Computed values

compound; space group; system; theory; remark; density of states within about 0.4 eV of the Fermi level [states/eV per atom]
cubic Zr₃InC; Pm-3m; neutral In-site vacancy, periodic cell with 40 atoms; HSE06 hybrid DFT; -; 0.433
tetragonal Rh₃NiZn₄; P4/mmm; Au dopant on a Rh site (8-fold site), site fraction 1/12; BLYP; doubtful; 0.511
monoclinic BaCaLa₂Rh; P2/m; Cd dopant on a Ca site, site fraction 1/6; BEEF-vdW; -; 1.123
hexagonal ScHfPd₄Ga₂; P-6m2; W dopant on a Hf site, site fraction 1/4; HSE06 hybrid DFT; -; 0.438
V2CuGa; P21/m; -; r2SCAN meta-GGA; -; 0.620
rhombohedral Sc₈C₃N; R-3m; -; WC; -; 0.750
tetragonal CaPd₂Ag₄; I4/mmm; neutral Pd on the Ag site, periodic cell with 28 atoms; WC; -; 0.372
trigonal BaZn₂Sb₂; P-3m1; -; GAM; -; 0.074
tetragonal Ba₂Sr₂Zn; I4/mmm; Ca dopant on a Ba site, 10% Ca doping; r2SCAN meta-GGA; -; 1.084
CuBi4Te7; P-3m1; -; r²SCAN+rVV10+SOC; -; 0.427
tetragonal Mg₅Hf₃; P4/mmm; In dopant on a Mg site (site 3 of 3), site fraction 1/20; DFT (PBEsol); -; 0.651
cubic Cu₃Se₂Cl₂; I2₁3; -; r2SCAN meta-GGA; -; 0.848
monoclinic Ag₄GaSn; C2/m; neutral Ag self-interstitial, periodic cell with 24 atoms; DFT (PBEsol); -; 0.275
YSc2Pt9; P4/mmm; neutral Pt vacancy (site 4 of 4), 24-atom cell; r²SCAN+D3(BJ)+SOC; -; 0.599
Hf2ZrNbN4; Pmm2; -; OFR2; -; 0.330
HfNbN2; P-6m2; C substituting for N (next to 3 Hf and 3 Nb), 1 in 24; r2SCAN meta-GGA; -; 0.277